* amorphous In-Zn oxide (In:Zn = 1:5), O atom (bonded to 4 Zn; 2.89 Å from the defect) at an O vacancy (charge 0; the missing O was bonded to 4 Zn; nearest metals Zn at 1.6 Å, Zn at 1.7 Å, Zn at 1.8 Å, Zn at 2.0 Å and Zn at 3.4 Å): r2SCAN meta-GGA (remark: not checked against measurements; a learned potential made the glass; with the core hole its sign may differ) initial-state O 1s binding-energy shift (relative to its element's mean in the defect-free film) 0.24 eV, initial-state O 1s binding-energy shift (relative to the same atom without the defect) 0.11 eV
* In-Ga-Zn oxide (amorphous, 1:2:1 metal atomic ratio), O atom (bonded to 3 Ga; 3.12 Å from the defect) at an O vacancy with one H 2.4 Å away (charge -1; as H on metal; the missing O was bonded to 3 Ga; the metals nearest to the vacant site are Ga at 1.4 Å, Zn at 2.0 Å, Ga at 2.3 Å, Zn at 3.0 Å and Ga at 3.2 Å): r2SCAN meta-GGA (remark: not checked against measurements; a learned potential made the glass; metals trap two of the electrons, and in HSE06 such forms are almost never as stable as charge +1; without the cell's charged background, about 0.2 eV higher per unit of positive charge; with the core hole its sign may differ) initial-state O 1s binding-energy shift (relative to its element's mean in the defect-free film) 0.09 eV, initial-state O 1s binding-energy shift (relative to the same atom without the defect) 0.22 eV
* In-Ga-Zn oxide (amorphous, 2:1:3 metal atomic ratio), O atom (bonded to 1 In and 2 Zn; 2.97 Å from the defect) at interstitial H (charge +1; as a hydroxyl; nearest metals Zn at 2.4 Å, In at 2.7 Å, In at 2.7 Å, Zn at 2.9 Å and Zn at 3.0 Å): r2SCAN meta-GGA (remark: not checked against measurements; a learned potential made the glass; without the cell's charged background, about 0.2 eV higher per unit of positive charge; with the core hole its sign may differ) initial-state O 1s binding-energy shift (relative to its element's mean in the defect-free film) -0.19 eV, initial-state O 1s binding-energy shift (relative to the same atom without the defect) 0.09 eV
* amorphous In-Ga-Zn oxide (In:Ga:Zn = 2:1:1), O atom (bonded to 3 In and 1 Ga; 2.77 Å from the defect) at an O vacancy (charge 0; the missing O was bonded to 3 In and 1 Zn; nearest metals In at 1.8 Å, Zn at 2.1 Å, In at 2.3 Å, In at 2.3 Å and Ga at 3.3 Å): r2SCAN meta-GGA (remark: not checked against measurements; a learned potential made the glass; with the core hole its sign may differ) initial-state O 1s binding-energy shift (relative to its element's mean in the defect-free film) -0.15 eV, initial-state O 1s binding-energy shift (relative to the same atom without the defect) 0.47 eV